DFT results

According to DFT-PBEsol, W3Mo2Si10 (C2/m) (+1% uniaxial strain along [010]) has a volume of 13 Å³ per atom.